First-principles data

- C dangling-bond center (C occupying an outermost-layer Si site, three back bonds to C) near the interface in model 4 of SiO2 on the (0001) and (000-1) faces of 4H-SiC, 0.9 Å into the 4H-SiC from interface 1, the Si face, (0001), of 4H-SiC against SiO2, total charge +1, reaction: C-H → bare C + H in a nearby bond: HSE06 hybrid DFT (remark: one path at one site in one model; the bonds that change differ from those named; this method missed its lab check) energy of the final state relative to the neutral passivated site alone and a hole at the valence edge of 4H-SiC 1.95 eV
- a C dangling bond (backed by three Si) near the interface of Al2O3 on 4H-SiC(0001), 1.0 Å into the 4H-SiC from interface 2, the C face, (000-1), of 4H-SiC against Al2O3, total charge +1, reaction: C-H → bare C + H in a nearby bond: r2SCAN meta-GGA (remark: one path at one site in one model; the products have a lower arrangement; the same calculation in HSE06 missed its lab check) energy of the final state relative to the neutral passivated site alone and a hole at the valence edge of 4H-SiC 1.16 eV